Computed values

According to DFT-HSE06, the (010) surface of ScPb2BiO6 (P21/c) (11.7 Å film) has an ionization energy of 6.50 eV.